- bare m-ZrO2(001), etch step HCl(g) → Cl (on 2 Zr) + H (on 1 O), with the surface's O-Zr formed (HCl splitting its H-Cl bond, starting over Zr and O), simulation cell of 1.07 nm²: HSE06-D3(BJ)//r²SCAN+rVV10 (remark: not checked against measurements; other bonds change too; the surface is metastable, as it has a lower form) energy of the same dissociation from the separated reactants to its lowest product found, which may be bonded otherwise than in the equation -2.87 eV
- bare NiSi(010) surface, indexed in Pnma with b as the shortest axis, etch step CH3F(g) → CH3 (on 2 Ni) + F (on 1 Si) (CH3F breaking its C-F bond), surface area of 1.13 nm² per cell: r²SCAN+rVV10 (remark: not checked against measurements; the surface is metastable, as it has a lower form) reaction energy of the same dissociation from separated reactants to the lowest-energy product found (bonding may differ from the equation) -3.57 eV